the aqueous equilibrium [Mn(H2O)6]³⁺ + C4H4O6²⁻ ⇌ [Mn(C4H4O6)(H2O)4]⁺ + 2 H2O, ligand, in any protonation state: L-tartrate by LC-ωPBE-D3(BJ)/SMD//B3LYP-D4 with no outer waters (remark: the same calculation in ωB97M-V/SMD missed its lab check; the method's mean absolute error on like measurements is 10.4 log units) -> log10 K_assoc at T = 25 °C 30.2